Simulation summary

1. gaseous InFBr, name: bromofluoroindium: PBE0-D3(BJ)//ωB97X-D3(BJ) (remark: not checked against measurements) VIE 9.30 eV, adiabatic ionization energy (AIE) 8.35 eV, EA_vert 2.64 eV, adiabatic electron affinity (EA_a) 3.15 eV, vertical detachment energy of the anion 3.49 eV
2. gaseous HfMeCl2, name: dichloro(methyl)hafnium: r2SCAN-D4//ωB97X-D3(BJ) (remark: not checked against measurements) VIE 7.74 eV, adiabatic ionization energy (AIE) 7.24 eV, EA_vert 0.84 eV, adiabatic electron affinity (EA_a) 0.85 eV, vertical detachment energy of the anion 0.95 eV
3. gaseous Au(PMe3), name: (trimethylphosphine)gold: r2SCAN-D4//ωB97X-D3(BJ) (remark: not checked against measurements) VIE 5.91 eV, adiabatic ionization energy (AIE) 5.67 eV, adiabatic electron affinity for forming the anion as weakly bound fragments 1.03 eV, vertical electron detachment energy of the weakly bound anionic fragment complex 2.43 eV
4. gaseous Si(SiCl3)Cl2, name: dichloro(trichlorosilyl)silicon: B2GP-PLYP-D3(BJ)//ωB97X-D3(BJ) (remark: not checked against measurements) VIE 8.55 eV, EA_vert 2.12 eV, adiabatic electron affinity (EA_a) 3.05 eV, vertical detachment energy of the anion 3.77 eV
5. gaseous Zn(NH2)2, name: diamidozinc: PBE0-D3(BJ)//ωB97X-D3(BJ) (remark: not checked against measurements) VIE 8.85 eV, adiabatic ionization energy (AIE) 8.38 eV
6. gaseous MoMeF2, name: difluoro(methyl)molybdenum: PBE0-D3(BJ)//ωB97X-D3(BJ) (remark: not checked against measurements) VIE 8.86 eV, adiabatic ionization energy (AIE) 8.47 eV, EA_vert 0.58 eV, adiabatic electron affinity (EA_a) 1.01 eV, vertical detachment energy of the anion 1.88 eV
7. gaseous MoO2Cl2(AsH3), name: (arsine)dichlorodioxomolybdenum: PBE0-D3(BJ)//ωB97X-D3(BJ) (remark: not checked against measurements) VIE 10.15 eV, adiabatic ionization energy (AIE) 8.96 eV, EA_vert 1.56 eV, adiabatic electron affinity for forming the anion as weakly bound fragments 2.66 eV, vertical electron detachment energy of the weakly bound anionic fragment complex 3.19 eV
8. gaseous RuH(PF3)3, name: hydridotris(trifluorophosphine)ruthenium: ωB97M-V//ωB97X-D3(BJ) (remark: not checked against measurements) VIE 8.17 eV, adiabatic ionization energy (AIE) 7.21 eV, EA_vert 2.12 eV, adiabatic electron affinity (EA_a) 2.86 eV, vertical detachment energy of the anion 3.72 eV
9. gaseous Rh(acac)(cod), name: (acetylacetonato)(1,5-cyclooctadiene)rhodium: PBE0-D3(BJ)//ωB97X-D3(BJ) (remark: not checked against measurements) VIE 6.95 eV, adiabatic ionization energy (AIE) 6.78 eV
10. gaseous GeH3(OSiMe3), name: (trimethylsiloxy)germane: r2SCAN-D4//ωB97X-D3(BJ) (remark: not checked against measurements) VIE 9.33 eV, adiabatic ionization energy (AIE) 8.78 eV
11. gaseous ZrO(OH), name: hydroxooxozirconium: r2SCAN-D4//ωB97X-D3(BJ) (remark: not checked against measurements) VIE 6.75 eV, adiabatic ionization energy (AIE) 6.70 eV, EA_vert 0.89 eV, adiabatic electron affinity (EA_a) 0.96 eV, vertical detachment energy of the anion 0.97 eV
12. gaseous IrCp(CO)(SMe2), name: carbonyl(cyclopentadienyl)(dimethyl sulfide)iridium: B2GP-PLYP-D3(BJ)//ωB97X-D3(BJ) (remark: not checked against measurements) VIE 6.65 eV, adiabatic ionization energy (AIE) 6.45 eV
13. gaseous Ge(NHMe)4, name: tetrakis(methylamino)germane: ωB97M-V//ωB97X-D3(BJ) (remark: not checked against measurements) VIE 8.27 eV, adiabatic ionization energy (AIE) 7.71 eV
14. gaseous WHCl4, name: tetrachlorohydridotungsten: B2GP-PLYP-D3(BJ)//ωB97X-D3(BJ) (remark: not checked against measurements) VIE 8.16 eV, adiabatic ionization energy (AIE) 8.00 eV, EA_vert 2.35 eV, adiabatic electron affinity (EA_a) 3.00 eV, vertical detachment energy of the anion 3.45 eV
15. gaseous SbOBr2, name: dibromooxoantimony: CCSD(T)//ωB97X-D3(BJ) (remark: not checked against measurements; not a one-electron transition, so may not be a spectrum's first strong band) VIE 10.20 eV
16. gaseous GaH3(thf), name: trihydrido(tetrahydrofuran)gallium: B2GP-PLYP-D3(BJ)//ωB97X-D3(BJ) (remark: not checked against measurements) VIE 9.81 eV, adiabatic ionization energy (AIE) 8.57 eV
17. gaseous VCl3(SH), name: trichloro(sulfanyl)vanadium: r2SCAN-D4//ωB97X-D3(BJ) (remark: not checked against measurements) VIE 8.70 eV, adiabatic ionization energy (AIE) 8.63 eV, EA_vert 2.76 eV, adiabatic electron affinity (EA_a) 3.24 eV, vertical detachment energy of the anion 3.52 eV
18. gaseous TiO(OH), name: hydroxooxotitanium: B2GP-PLYP-D3(BJ)//ωB97X-D3(BJ) (remark: not checked against measurements) VIE 7.38 eV, adiabatic ionization energy (AIE) 6.86 eV, EA_vert 0.96 eV
19. gaseous Pt(CO)2(NCMe), name: (acetonitrile)dicarbonylplatinum: PBE0-D3(BJ)//ωB97X-D3(BJ) (remark: not checked against measurements) VIE 8.14 eV, adiabatic ionization energy (AIE) 7.22 eV, adiabatic electron affinity for forming the anion as weakly bound fragments 1.10 eV, vertical electron detachment energy of the weakly bound anionic fragment complex 1.58 eV
20. gaseous C2H5Cl, name: chloroethane: PBE0-D3(BJ)//ωB97X-D3(BJ) VIE 10.87 eV, adiabatic ionization energy (AIE) 10.68 eV
21. gaseous PF2, name: phosphorus difluoride: CCSD(T)//ωB97X-D3(BJ) (remark: not checked against measurements) VIE 9.11 eV, adiabatic ionization energy (AIE) 8.82 eV, EA_vert 0.52 eV, adiabatic electron affinity (EA_a) 0.74 eV, vertical detachment energy of the anion 0.99 eV
22. gaseous Rh(thd)(CO), name: carbonyl(2,2,6,6-tetramethyl-3,5-heptanedionato)rhodium: PBE0-D3(BJ)//ωB97X-D3(BJ) (remark: not checked against measurements) VIE 7.40 eV, adiabatic ionization energy (AIE) 7.28 eV, EA_vert 1.11 eV, adiabatic electron affinity (EA_a) 1.57 eV, vertical detachment energy of the anion 2.19 eV
23. gaseous In(MeCp)Me2, name: dimethyl(methylcyclopentadienyl)indium: B2GP-PLYP-D3(BJ)//ωB97X-D3(BJ) (remark: not checked against measurements) VIE 7.76 eV, adiabatic ionization energy (AIE) 7.18 eV, AEA (anion rearranges) 0.50 eV, anion vertical detachment energy (after anion rearrangement) 1.38 eV
24. gaseous CBrI, name: bromoiodomethylene: r2SCAN-D4//ωB97X-D3(BJ) (remark: this method's mean absolute error is over its lab check's limit) VIE 8.88 eV
25. gaseous MgCp2, name: bis(cyclopentadienyl)magnesium: B2GP-PLYP-D3(BJ)//ωB97X-D3(BJ) (remark: not checked against measurements) VIE 8.08 eV, adiabatic ionization energy (AIE) 8.00 eV
26. gaseous Rh(CNMe), name: (methyl isocyanide)rhodium: B2GP-PLYP-D3(BJ)//ωB97X-D3(BJ) (remark: not checked against measurements) VIE 6.74 eV, adiabatic ionization energy (AIE) 6.68 eV, EA_vert 0.43 eV, adiabatic electron affinity (EA_a) 1.18 eV
27. gaseous tmeda, name: tetramethylethylenediamine: B2GP-PLYP-D3(BJ)//ωB97X-D3(BJ) VIE 7.90 eV, adiabatic ionization energy (AIE) 6.96 eV
28. gaseous GaCl, name: gallium monochloride: r2SCAN-D4//ωB97X-D3(BJ) (remark: this method's mean absolute error is over its lab check's limit) VIE 9.93 eV
29. gaseous MoF4Cl, name: chlorotetrafluoromolybdenum: r2SCAN-D4//ωB97X-D3(BJ) (remark: not checked against measurements) VIE 9.58 eV, adiabatic ionization energy (AIE) 9.38 eV, EA_vert 2.23 eV, adiabatic electron affinity (EA_a) 3.23 eV, vertical detachment energy of the anion 3.61 eV
30. gaseous PbCl3, name: lead trichloride: CCSD(T)//ωB97X-D3(BJ) (remark: not checked against measurements) VIE 9.94 eV, adiabatic ionization energy (AIE) 9.20 eV, EA_vert 4.27 eV, adiabatic electron affinity (EA_a) 4.87 eV, vertical detachment energy of the anion 5.21 eV
31. gaseous Ti(NMe2)(OH)2, name: (dimethylamido)dihydroxotitanium: CCSD(T)//ωB97X-D3(BJ) (remark: not checked against measurements) VIE 6.58 eV, adiabatic ionization energy (AIE) 6.47 eV
32. gaseous TiCl3(OMe), name: trichloro(methoxo)titanium: ωB97M-V//ωB97X-D3(BJ) (remark: not checked against measurements) VIE 11.28 eV, adiabatic ionization energy (AIE) 10.71 eV, EA_vert 1.65 eV